Simulation summary

formula; symmetry; system; theory; average Fermi velocity [×10⁵ m/s]
Y3Pd2Si3; Cmcm; r2SCAN structure, axes a < b < c; HSE06; 5.30